DFT results

According to ωB97M-V//ωB97X-D3(BJ), the gas-phase dissociation SiH(NHMe)⁺ → SiH + NHMe⁺ (rearranged) (remark: not checked against measurements) has an energy change on dissociation at 0 K of 2.02 eV.